lead zirconium hafnium oxide Pb2ZrHfO6 [P4/mmm], with the lattice vectors of Pb2ZrTiO6 by PBEsol => calculated lowest direct bandgap 2.333 eV